We ran r²SCAN+U on CaFeAmO4 (space group Cmc21) and found that its magnetization is 0.78 T. When Li$_{4}$MgNi$_{3}$O$_{8}$ (space group P2/c) is calculated with r²SCAN+U, the volume per atom is 8.3 A^3/atom.